Computed values

1. dissociation of adsorbed HCHO to adsorbed CH2 and O on Ir(111) with 3.1 preadsorbed acetylacetonate ligands per nm², 1.61 nm² cell, acac: acetylacetonate: optB88-vdW//rev-vdW-DF2 (remark: the same calculation in rev-vdW-DF2 missed its lab check on clean surfaces' barriers; the layer rearranges into a higher form than its reference, and a lower one may exist; the layer has a lower arrangement that the search missed; the barrier may be too high, as the path starts above the reactants' lowest state; the search may have missed a lower arrangement of the layer) ETS − EIS, with the adsorbed reactant as initial state 1.57 eV